{"compound": "RuCa2O5", "space_group": "No. 33", "method": "r2SCAN meta-GGA", "mass density [g cm⁻³]": 4.39, "E_compound − E_competing phases [meV per atom]": 64, "cohesive energy per atom [eV per atom]": 5.23}
{"compound": "CdFe2HfO6", "space_group": "Pbcm", "method": "r2SCAN+U", "mass density [g cm⁻³]": 6.92}
{"compound": "Mg5O3", "space_group": "No. 71", "method": "r2SCAN meta-GGA", "mass density [g cm⁻³]": 2.87, "E_compound − E_competing phases [meV per atom]": 298, "cohesive energy per atom [eV per atom]": 4.07}
{"compound": "Bi2SnAgRb", "space_group": "No. 3", "method": "r2SCAN meta-GGA", "mass density [g cm⁻³]": 7.34, "E_compound − E_competing phases [meV per atom]": 58, "cohesive energy per atom [eV per atom]": 2.45, "DOS at EF [per eV per atom]": 0.29}